Simulation summary

compound	symmetry	system	functional	remark	M_tot per cell [Bohr magnetons]	highest spin moment of any atom [Bohr magnetons]
Cs3PdH5	P4/mbm	neutral Pd vacancy, 36-atom cell	GGA-PBEsol	doubtful	0.108	0.004